compound; functional; remark; electronic reaction energy ΔEr [eV]; reaction free energy ΔG(T = 200 °C, pi = 1 bar for each gas) [eV]; reaction free energy ΔG(T = 300 °C, pi = 1 bar for each gas) [eV]; reaction free energy ΔG(T = 400 °C, pi = 1 bar for each gas) [eV]
reaction MoCp(CO)2(NO)(g) → Mo(s) + 3/2 C2H2(g) + HCN(g) + 3 CO(g) + 1/2 H2(g); r2SCAN+rVV10//rev-vdW-DF2; this method missed its lab check, putting depositions too far uphill; 6.72; 2.59; 1.83; 1.06